First-principles data

With RPBE//r²SCAN+rVV10, we obtain for acetone adsorbed on bare tungsten(110) (A = 1.13 nm² per cell) (remark: not checked against measurements; the adsorbed molecule has a nearly broken bond) a molecular adsorption energy (negative if bound) of -0.70 eV. Calculations on (cyclopentadienyl)tris(dimethylamido)hafnium adsorbed on a full inhibitor layer of methanesulfonic acid (bound by MeSO3H → CH3SO3* + ½ H2; 5.7 per nm²) on bare ruthenium(0001) (A = 1.57 nm² per cell) with r²SCAN+rVV10 (remark: not checked against measurements) yield a molecular adsorption energy (negative if bound) of -0.77 eV. Calculations on (cyclopentadienyl)tris(dimethylamido)hafnium adsorbed on a full inhibitor layer of hexafluoroacetylacetone (enol) (bound by Hhfac + NH2* → C5HO2F6* + NH3; 1.7 per nm²) on a-Si₃N₄ surface bearing 4.3 NH₂ groups and 4.3 NH groups per nm² (A = 1.16 nm² per cell) with r²SCAN+rVV10 (remark: not checked against measurements; one patch of a glass that a learned potential made; the slab has a lower form) yield a molecular adsorption energy (negative if bound) of -0.72 eV. Calculations on Mo(CO)6 adsorbed on a full inhibitor layer of (dimethylamino)trimethylsilane (bound by SiMe3(NMe2) + H* → SiC3H9* + C2H7N; 2.8 per nm²), less one molecule per cell, on a-SiO₂ with a surface OH coverage of 4.1 per nm² (A = 1.45 nm² per cell) with r²SCAN+rVV10 (remark: not checked against measurements; one patch of a glass that a learned potential made; the slab has a lower form) yield a molecular adsorption energy (negative if bound) of -0.60 eV. With rev-vdW-DF2//r²SCAN+rVV10, we obtain for H2 adsorbed on a full inhibitor layer of HCOOH (bound by HCOOH + OH* → CHO2* + H2O; 4.5 per nm²) on amorphous Al2O3 with 7.2 OH per nm² (1.11 nm² cell) (remark: r2SCAN+rVV10 missed its lab check on layers' densities and losses; one patch of a glass that a learned potential made; the slab has a lower form) a molecular adsorption energy (negative if bound) of -0.09 eV.